Within DFT-LDA, LaFe3Ge2 [P63/mmc] (no spin) is found to have a near-Fermi-level density of states (DOS, window half-width ≈ 0.4 eV) of 1.484 states/eV per atom.
Within mBEEF, Co₆NbSi₅ [Cmmm, no. 65] (at a pressure of 6 GPa) is found to have a near-Fermi-level density of states (DOS, window half-width ≈ 0.4 eV) of 0.624 states/eV per atom.
Pd₆FeHf [P4/mmm, no. 123] (in the HfTiPd₆ lattice) was studied in HSE03 (remark: doubtful: the average over energy may be far from the value at the Fermi level itself, and can even change the other way), where its near-Fermi-level density of states (DOS, window half-width ≈ 0.4 eV) equals 0.289 states/eV per atom.
Within mTASK, Ga2NSb [P3m1] is found to have a near-Fermi-level density of states (DOS, window half-width ≈ 0.4 eV) of 0.247 states/eV per atom.
Within DFT (PBEsol), In₄SiS₃ [Fmmm, no. 69] is found to have a near-Fermi-level density of states (DOS, window half-width ≈ 0.4 eV) of 0.249 states/eV per atom.
Within vdW-DF-cx, Ta₈Te₃ [R3̄m, no. 166] is found to have a near-Fermi-level density of states (DOS, window half-width ≈ 0.4 eV) of 0.984 states/eV per atom.
Within DFT (PBEsol), Ta₅HfC₃Ge₃ [P3m1, no. 156] is found to have a near-Fermi-level density of states (DOS, window half-width ≈ 0.4 eV) of 0.576 states/eV per atom.
InSbSe₄ [P2/m, no. 10] was studied in r2SCAN+D3(BJ), where its near-Fermi-level density of states (DOS, window half-width ≈ 0.4 eV) equals 0.505 states/eV per atom.
Within vdW-DF-cx, Au₇PdCu [P3̄1m, no. 162] is found to have a near-Fermi-level density of states (DOS, window half-width ≈ 0.4 eV) of 0.342 states/eV per atom.
SnV₂HfS₈ [P2/m, no. 10] was studied in HSE06+D3(BJ) (remark: doubtful: the cell isn't fully relaxed), where its near-Fermi-level density of states (DOS, window half-width ≈ 0.4 eV) equals 0.110 states/eV per atom, its near-E_F spin polarization equals 43.71 % and its highest spin magnetic moment among all atomic sites equals 1.161 μB.
Within HISS, Cr₁₀WMo [P1̄, no. 2] is found to have a near-Fermi-level density of states (DOS, window half-width ≈ 0.4 eV) of 0.398 states/eV per atom.
CrNb₂Ta₃C₆ [P3m1, no. 156] was studied in SCAN+rVV10, where its near-Fermi-level density of states (DOS, window half-width ≈ 0.4 eV) equals 0.298 states/eV per atom, its near-E_F spin polarization equals -4.76 % and its highest spin magnetic moment among all atomic sites equals 2.457 μB.
Within r2SCAN meta-GGA, Ni₂Nb [P6₃/mmc, no. 194] (-1% biaxial strain parallel to (0001)) is found to have a near-Fermi-level density of states (DOS, window half-width ≈ 0.4 eV) of 1.287 states/eV per atom, an energy relative to the unstrained structure of 3.689 meV per atom and a mean biaxial stress (tension positive) of -4.391 GPa.
La8IrRuZn6 [Cmmm] was studied in vdW-DF-cx, where its near-Fermi-level density of states (DOS, window half-width ≈ 0.4 eV) equals 0.781 states/eV per atom.
MnGa2SbO8 [Cmmm] was studied in v2-sregTM, where its near-Fermi-level density of states (DOS, window half-width ≈ 0.4 eV) equals 0.267 states/eV per atom, its near-E_F spin polarization equals 67.81 % and its highest spin magnetic moment among all atomic sites equals 2.374 μB.
Within HSE06 hybrid DFT, Zr6CN4O [C2] (+3% biaxial strain in the (001) plane) is found to have a near-Fermi-level density of states (DOS, window half-width ≈ 0.4 eV) of 0.247 states/eV per atom, an energy relative to the unstrained structure of 31.12 meV per atom and a mean biaxial stress (tension positive) of 13.23 GPa.
Within MGGAC, NiGe₂ [Cmce, no. 64] (+2.25% shear, axes [100] and [010]) is found to have a near-Fermi-level density of states (DOS, window half-width ≈ 0.4 eV) of 0.351 states/eV per atom.
Within r2SCAN meta-GGA, NiIr₅Se₈ [F4̄3m, no. 216] (in the Co₅NiSe₈ lattice) is found to have a near-Fermi-level density of states (DOS, window half-width ≈ 0.4 eV) of 0.384 states/eV per atom.
Cr₄V₉ [R3̄m, no. 166] was studied in HSE06 hybrid DFT, where its near-Fermi-level density of states (DOS, window half-width ≈ 0.4 eV) equals 0.626 states/eV per atom.
Within optB88-vdW, MnLaNP [P4/nmm, no. 129] (nonmagnetic calculation) is found to have a near-Fermi-level density of states (DOS, window half-width ≈ 0.4 eV) of 0.616 states/eV per atom.
Within vdW-DF2, Al2Ni [Pnma] is found to have a near-Fermi-level density of states (DOS, window half-width ≈ 0.4 eV) of 0.259 states/eV per atom.
Zn₃Sn₃SeTe₅ [P2/m, no. 10] was studied in DFT (PBEsol), where its near-Fermi-level density of states (DOS, window half-width ≈ 0.4 eV) equals 0.286 states/eV per atom.
Within r2SCAN meta-GGA, CoNbGe [Pnma, no. 62] (uniaxial strain ∥ [001]: +2.25%) is found to have a near-Fermi-level density of states (DOS, window half-width ≈ 0.4 eV) of 0.553 states/eV per atom, an energy relative to the unstrained structure of 5.273 meV per atom and a uniaxial stress (tension positive) of 5.344 GPa.
Within AM05, Al₂Rh₃IrW₂ [Cmcm, no. 63] is found to have a near-Fermi-level density of states (DOS, window half-width ≈ 0.4 eV) of 0.357 states/eV per atom.